Simulation summary

Ru in No. 194, interstitial-interstitial H–O complex, supercell: 96 sites, separation: 4.86 Å, shared host neighbors: none, Ru neighbors: 6 for H, 4 for O | r²SCAN | V_rel(pair) − ΣV_rel(isolated defects): -0.1 Å^3 | greatest distance moved by a host atom: 0.38 Å | net Bader charge of hydrogen: -0.20 e | shortest H-Ru interatomic distance: 1.91 Å | net Bader charge of oxygen: -0.96 e | shortest O-Ru interatomic distance: 1.88 Å
clean Pt(111), ordered monolayer of the alcohol C10H5F17O (R-OH → RO* + ½ H2, R = 1H,1H,2H,2H-perfluorodecyl), surface density 3.75 molecules per nm², 1 in each cell | rev-vdW-DF2 (remark: this kind of calculation missed its lab check) | monolayer thickness (top atom of the uncoated surface to top atom of the molecules, excluding H): 13.9 Å
4H-SiC in No. 186, V_Si–H_i pair, at a cubic (k) Si lattice site, total spin moment 1 μB in the -2 charge state and 0 μB in the -3 charge state | DD-r2SCAN (remark: such values missed their lab check) | vertical transition energy for radiative electron capture, initial charge state -2: 0.28 eV | vertical optical ionization energy, electron to the conduction band, initial charge state -3: 1.10 eV | E_em^vert (h⁺ capture, initial q = -3): 2.40 eV | E_abs for hole photoemission to the valence band from q = -2 (vertical): 3.23 eV
hexagonal La2O3 in No. 164, Si_La–V_O pair, charge +2, at a 6-fold site of O, C1 but nearly Cs symmetry, local vibrational mode: the 3rd highest of 4, mostly of atoms other than the defect's Si | PBEsol at r2SCAN's lattice (remark: its lab check passed, but had no case like this) | harmonic frequency ω: 770 cm^-1
amorphous phase of In-Ga-Zn-O with 1:1:2 cation stoichiometry, Zn atom (bonded to 4 O; 3.87 Å from the defect) at an O vacancy holding two H (charge 0; as two H on metals; the missing O was bonded to 1 Ga and 2 Zn; nearest metals Ga at 1.9 Å, Zn at 1.9 Å, Zn at 2.1 Å, Zn at 3.1 Å and Ga at 3.3 Å) | LAK on r2SCAN geometries (remark: such values missed their lab check; a learned potential made the glass) | ⁶⁷Zn C_Q: -30.4 MHz
(101)-oriented alpha-cristobalite SiO2 with 4.9 Q3 Si-OH surface sites per nm², band of the O-H stretch of weakly hydrogen-bonded OH bonded to Si (the higher in wavenumber of 2 such; 2 modes per cell) at the reacting site before the step O-H* + SiMe3(OEt) → O-SiMe2(OEt)* + CH4, simulation cell of 1.6 nm² | r2SCAN+rVV10 (remark: such values missed their lab check in r2SCAN+rVV10) | intensity-weighted ⟨ν̃_harm⟩: 3773 cm^-1 | harmonic wavenumber with deuterium substituted for hydrogen: 2748 cm^-1
amorphous ternary oxide containing indium and gallium in a mole ratio of 3 to 1, O atom (of a hydroxyl; neighbours Ga at 1.88 Å (which has 5 O), In at 2.16 Å (6 O), In at 2.63 Å (6 O); H at 0.991 Å; 0.99 Å from the defect) at interstitial H (charge -1; as a hydroxyl; nearest metals Ga at 2.3 Å, Ga at 2.4 Å, In at 2.8 Å, In at 3.0 Å and In at 3.1 Å) | HSE06 ΔSCF on r2SCAN geometries (remark: a learned potential made the glass; it may ionize in a larger cell; metals trap two of the electrons, and in HSE06 such forms are almost never as stable as charge +1; without the cell's charged background, about 0.2 eV higher per unit of positive charge) | oxygen 1s core-level binding energy minus its mean value in the film without defects: 0.99 eV
Si(001) with an overlayer of HfSiO4, Si atom (bonded to 3 O at 1.62 to 1.65 Å and 1 Si at 2.39 Å; 1.2 Å from the defect's centre; 6.1 Å into the amorphous HfSiO4 from the interface) at an O vacancy (charge 0; 5.7 Å into the amorphous HfSiO4 from the interface) in a stack | r2SCAN ΔSCF on HSE06 geometries (remark: atoms' shifts narrowly missed their lab check; one small model of the interface; the frozen core made Si's shifts 12% too large in test molecules; includes this model's interface dipole) | ΔE_B(Si 2p) referenced to the mean E_B inside the Si without the defect: 2.58 eV
the reaction SiH3CH3* → CH3* + SiH3* on Co/Si-terminated CoSi(100) precovered with 1.9 (Cp) per nm², 1.56 nm² cell | optB88-vdW//rev-vdW-DF2 (remark: the same calculation in rev-vdW-DF2 missed its lab check on clean surfaces' barriers; it may split as it lands) | activation barrier relative to the adsorbed reactant: 1.11 eV
amorphous InGaZnO4 with a low mass density of 4.75 g cm⁻³, Ga atom (neighbours O at 1.82, 1.82, 1.88 and 1.89 Å; nearest metal Ga at 2.93 Å; 3.99 Å from the defect) at an O vacancy holding one H (charge 0; as H on metal; the missing O was bonded to 1 In, 1 Ga and 1 Zn; nearest metals In at 2.1 Å, Zn at 2.1 Å, Ga at 3.0 Å, Ga at 3.5 Å and Zn at 3.7 Å) | HSE06 on r2SCAN geometries (remark: not checked against measurements; a learned potential made the glass; this method's Ga and In couplings were 30 to 70% too small in two measured radicals; the isotropic part lacks core polarization; this form is never the stable one in HSE06) | isotropic average Tr(A)/3 of the ⁶⁹Ga hyperfine tensor: 25.5 MHz | smallest-magnitude principal value of the ⁶⁹Ga hyperfine tensor: 24.0 MHz | principal value of A(⁶⁹Ga) with the second-largest magnitude: 24.3 MHz | principal ⁶⁹Ga HFCC (largest in magnitude): 28.1 MHz
bare θ-TaN(0001), ending in Ta, ordered monolayer of the carboxylic acid C11H5F17O2 (R-COOH → RCOO* + ½ H2, R = 1H,1H,2H,2H-perfluorodecyl), 3.84 molecules per nm², 2 per cell | optB88-vdW on rev-vdW-DF2 geometries (remark: not checked against measurements; noisy by about 0.05 eV) | substrate work function before coating: 5.26 eV
gaseous CoCp(NCMe)⁻, doublet, anion of: (acetonitrile)(cyclopentadienyl)cobalt | ωB97X-D3(BJ) | E_ZPE: 3.522 eV
hexagonal GaN, Cd_Ga–Zn_Ga pair, net magnetization 2 μB (q = 0), 1 μB (q = -1) | DD-r2SCAN (remark: from an extrapolated curve; such values missed their lab check) | E_rel (q = 0, from the q = -1 geometry): 0.32 eV | mean number of phonons emitted (Huang–Rhys factor) on relaxing in charge state 0 from the charge -1 geometry: 7.7
polar orthorhombic (Pca21) ZrO2 with Sc on 12.5% of the cation sites and W on 6.25% of the cation sites, stress-free, one quasi-random Zr26Sc4W2O64 cell, single domain, axis 1 the long one and 3 along the polarization as counted from fluorite | DFT-LDA (remark: not checked against measurements) | stiffness coefficient C11: 363 GPa | stiffness coefficient C22: 370 GPa | stiffness coefficient C33: 361 GPa | stiffness coefficient C23: 123 GPa | stiffness coefficient C13: 111 GPa | stiffness coefficient C12: 143 GPa
YAG (Y3Al5O12) in Ia-3d, Rh on Y's site, with the pure elements as reservoirs | r2SCAN with HSE06 band edges (remark: not checked against measurements) | E_form (E_F at midgap): 9.87 eV | ground-state defect charge for E_F − E_V = E_g/2: -1 e
amorphous ternary oxide containing indium and zinc in a mole ratio of 2 to 1, In atom (with a share of the trapped electrons; neighbours O at 2.10, 2.15, 2.21 and 2.58 Å; H at 2.30 Å; nearest metal In at 2.87 Å; 1.75 Å from the defect) at an O vacancy holding one H (charge -1; as H on metal; the missing O was bonded to 3 In; nearest metals In at 1.8 Å, In at 2.1 Å, In at 2.7 Å, In at 3.5 Å and In at 3.6 Å) | r2SCAN ΔSCF (remark: not checked against measurements; a learned potential made the glass; it may ionize in a larger cell; metals trap two of the electrons, and in HSE06 such forms are almost never as stable as charge +1; without the cell's charged background, about 0.2 eV higher per unit of positive charge) | indium 3d core-level binding energy minus its mean value in the film without defects: -0.55 eV